Calculated properties

crystal	system	theory	p-projected spin magnetization within the atom's PAW sphere [electrons]
m-hafnium dioxide	Lu–Zr complex (LuHf–ZrHf), charge 0, spin 1/2, about C1 symmetry, nucleus: O with 2 Hf at 2.11 to 2.21 Å and 1 Lu at 2.25 Å, with the most spin	DFT-HSE06	0.642